Simulation summary

Crystal  Space group  Functional  Result
Ba₂NiNbO₆  P6₃/mmc  r²SCAN+U  bulk modulus 145 GPa
Ni2Al2Si  P-3m1  RPBE  adsorption energy of H by RPBE -0.13 eV
Fe₈AuB₈  Pmmn  DFT-r2SCAN  formation energy -0.2 eV per atom
Ni₂CuZn₂Si  P4/mmm  DFT-PBEsol  volume 12 Å³ per atom